{"compound": "a 4-atom Mo cluster on Si(111), with one CH3 on each top Si atom", "system": "lowest form found, unreacted with the surface", "method": "rev-vdW-DF2", "remark": "the same calculation in r2SCAN+rVV10 missed its lab check; rests on an intact structure that is metastable against reacting with the surface", "per-atom energy with the bulk metal as zero [eV]": 3.67, "mean adsorption energy per atom relative to free atoms (positive = exothermic) [eV]": 3.08, "E_frag (2 + 2 atoms, fragments adsorbed) [eV]": 2.82}